Calculations on C4H7O2N (P21) with r2SCAN+rVV10 yield an elastic constant C46 of -1.7 GPa.

With DFT-r2SCAN, we obtain for BiInTa2O8 (P-1) an elastic constant C24 of 6.7 GPa, an elastic constant C25 of -5.5 GPa, an elastic constant C26 of -6.8 GPa, an elastic constant C34 of -5.5 GPa, an elastic constant C35 of -11.7 GPa and an elastic constant C36 of -3.1 GPa.

Calculations on TiSe2 (Fd-3m) with DFT-r2SCAN yield an elastic constant C11 of 73.5 GPa, an elastic constant C12 of 33.0 GPa and an elastic constant C44 of 33.2 GPa.

Calculations on ScCoSi (Pnma) with DFT-r2SCAN yield an elastic constant C11 of 222 GPa, an elastic constant C12 of 49.6 GPa, an elastic constant C13 of 89.9 GPa, an elastic constant C22 of 272 GPa, an elastic constant C23 of 93.6 GPa and an elastic constant C33 of 187 GPa.

With DFT-r2SCAN, we obtain for Cu2AgAu2Ga2 (C2/m) an elastic constant C44 of 39.3 GPa, an elastic constant C55 of 36.1 GPa, an elastic constant C66 of 37.0 GPa, an elastic constant C15 of 5.6 GPa, an elastic constant C25 of 8.7 GPa and an elastic constant C35 of -12.6 GPa.

With DFT-r2SCAN, we obtain for BaMg(SeO4)2 (R-3) an elastic constant C11 of 112 GPa, an elastic constant C12 of 31.7 GPa, an elastic constant C13 of 33.6 GPa, an elastic constant C33 of 60.6 GPa, an elastic constant C44 of 36.9 GPa and an elastic constant C14 of 13.7 GPa.

Calculations on C7H11N3O5 (P2_1) with r2SCAN+rVV10 yield an elastic constant C44 of 5.9 GPa, an elastic constant C55 of 4.1 GPa, an elastic constant C66 of 10.5 GPa, an elastic constant C15 of 2.3 GPa, an elastic constant C25 of -0.1 GPa and an elastic constant C35 of 7.0 GPa.

Calculations on Sr2V3O9 (Cc) with r2SCAN+U yield an elastic constant C44 of 33.9 GPa, an elastic constant C55 of 60.1 GPa, an elastic constant C66 of 28.2 GPa, an elastic constant C15 of -17.8 GPa, an elastic constant C25 of 2.3 GPa and an elastic constant C35 of -7.4 GPa.

With DFT-r2SCAN, we obtain for Zr5SiBi3 (P6_3/mcm) an elastic constant C11 of 197 GPa, an elastic constant C12 of 77.2 GPa, an elastic constant C13 of 59.4 GPa, an elastic constant C33 of 196 GPa and an elastic constant C44 of 61.2 GPa.

With r2SCAN+rVV10, we obtain for LiAgIn2Se4 (I-4) an elastic constant C11 of 53.0 GPa, an elastic constant C12 of 36.7 GPa, an elastic constant C13 of 38.6 GPa, an elastic constant C33 of 54.4 GPa, an elastic constant C44 of 20.2 GPa and an elastic constant C66 of 18.9 GPa.

Calculations on Pd2Te2Se (P2_1/m) with DFT-r2SCAN yield an elastic constant C46 of -6.8 GPa.

Calculations on C8H9NO3 (P-1) with r2SCAN+rVV10 yield an elastic constant C45 of 3.1 GPa, an elastic constant C46 of 0.4 GPa and an elastic constant C56 of -1.9 GPa.